Within r²SCAN, CuBaF4 (R-3) is found to have a largest atomic moment of 0.76 μB, a magnetisation of 0.12 T and a lead of parallel spins over the best other order of 13 meV per magnetic atom.
Na7Re2N7 (P-1) was studied in r²SCAN, where its volume equals 17.8 Å³ per atom.